{"formula": "PbTi0.75Ge0.25O3/BiAl0.25Sc0.75O3 heterojunction, pseudomorphic on SrTiO3(001)", "xc": "a dielectric-dependent hybrid with spin–orbit coupling", "hole barrier from the first layer into the second [eV]": -0.035, "computed first layer's gap [eV]": 2.540, "computed second layer's gap [eV]": 3.411}
{"formula": "ZnCdS (Zn fraction 0.0625)/InP heterojunction, pseudomorphic on InP(110)", "xc": "HSE06 with spin–orbit coupling", "hole barrier from the first layer into the second [eV]": -0.902, "computed first layer's gap [eV]": 2.082, "computed second layer's gap [eV]": 1.384}
{"formula": "β-Al0.25In0.25Ga1.5O3/β-AlGaO3 heterojunction, pseudomorphic on β-Ga2O3(−201)", "xc": "a dielectric-dependent hybrid with spin–orbit coupling", "remark": "this method failed a lab check: barrier for holes", "hole barrier from the first layer into the second [eV]": 0.303}
{"formula": "SrGeO3/La0.5Bi0.5GaO3 on SrTiO3(001)", "xc": "a dielectric-dependent hybrid with spin–orbit coupling", "hole barrier from the first layer into the second [eV]": -0.549, "computed first layer's gap [eV]": 2.206, "computed second layer's gap [eV]": 4.110}
{"formula": "AlGaN (Al fraction 0.375)/AlGaN (Al fraction 0.125) heterojunction, pseudomorphic on AlN(0001)", "xc": "HSE06 with spin–orbit coupling", "remark": "this method failed a lab check: barrier for holes", "hole barrier from the first layer into the second [eV]": -0.241}
{"formula": "HgCdS (Hg fraction 0.0625)/InP heterojunction, pseudomorphic on InP(110)", "xc": "HSE06 with spin–orbit coupling", "hole barrier from the first layer into the second [eV]": -0.822, "computed first layer's gap [eV]": 1.957, "computed second layer's gap [eV]": 1.384}
{"formula": "GeSn (Sn fraction 0.0625)/ZnS0.375Se0.375Te0.25 heterojunction, pseudomorphic on GaAs(110)", "xc": "HSE06 with spin–orbit coupling", "hole barrier from the first layer into the second [eV]": 1.430, "computed first layer's gap [eV]": 0.483, "computed second layer's gap [eV]": 2.102}
{"formula": "In0.625Ga0.375P0.875Sb0.125/ZnSeTe (Te fraction 0.25) heterojunction, pseudomorphic on ZnSe0.75Te0.25(110)", "xc": "HSE06 with spin–orbit coupling", "hole barrier from the first layer into the second [eV]": 0.537, "computed first layer's gap [eV]": 1.136, "computed second layer's gap [eV]": 1.944}
{"formula": "AlGaN (Al fraction 0.0625)/AlGaN (Al fraction 0.3125) heterojunction, pseudomorphic on GaN(0001)", "xc": "HSE06 with spin–orbit coupling", "remark": "this method failed a lab check: barrier for holes", "hole barrier from the first layer into the second [eV]": 0.178}
{"formula": "Al0.8125Ga0.1875As0.875Sb0.125/Cd0.3125Mg0.6875S0.9375Se0.0625 heterojunction, pseudomorphic on Ge(110)", "xc": "HSE06 with spin–orbit coupling", "hole barrier from the first layer into the second [eV]": 2.119, "computed first layer's gap [eV]": 1.611, "computed second layer's gap [eV]": 3.441}
{"formula": "BaTiO3/K0.5Ag0.5NbO3 heterojunction, pseudomorphic on K0.5Ag0.5NbO3(001)", "xc": "a dielectric-dependent hybrid with spin–orbit coupling", "hole barrier from the first layer into the second [eV]": -0.049, "computed first layer's gap [eV]": 3.199, "computed second layer's gap [eV]": 2.731}
{"formula": "CaSnO3/SrHfO3 heterojunction, pseudomorphic on KTaO3(001)", "xc": "a dielectric-dependent hybrid with spin–orbit coupling", "hole barrier from the first layer into the second [eV]": -0.307, "computed first layer's gap [eV]": 4.827, "computed second layer's gap [eV]": 6.313}